DFT results

non-crystalline In-Zn oxide of metal composition In:Zn = 1:2, Zn atom (bonded to 3 O; to 4 O without the defect; 3.38 Å from the defect) at an O vacancy holding one H (charge -1; as H on metal; the missing O was bonded to 4 Zn; nearest metals Zn at 1.7 Å, Zn at 1.8 Å, Zn at 2.3 Å, Zn at 3.2 Å and Zn at 3.4 Å)
functional: r²SCAN
remark: not checked against measurements; a learned potential made the glass; it may ionize in a larger cell; metals trap two of the electrons, and in HSE06 such forms are almost never as stable as charge +1; includes a lasting rearrangement of the glass; without the cell's charged background, about 0.2 eV higher per unit of positive charge; with the core hole its sign may differ
initial-state Zn 1s core-level binding energy shift relative to the Zn average in the defect-free film: 0.81 eV
change in the atom's initial-state Zn 1s binding energy on introducing the defect: 0.73 eV

non-crystalline Ga-Zn oxide of metal composition Ga:Zn = 1:1, Zn atom (bonded to 4 O; 3.03 Å from the defect) at interstitial H (charge -1; as a hydroxyl; nearest metals Zn at 2.4 Å, Zn at 2.5 Å, Ga at 2.6 Å, Ga at 2.8 Å and Zn at 3.0 Å)
functional: r²SCAN
remark: not checked against measurements; a learned potential made the glass; metals trap two of the electrons; includes a lasting rearrangement of the glass; without the cell's charged background, about 0.2 eV higher per unit of positive charge; with the core hole its sign may differ
initial-state Zn 1s core-level binding energy shift relative to the Zn average in the defect-free film: -0.13 eV
change in the atom's initial-state Zn 1s binding energy on introducing the defect: -0.04 eV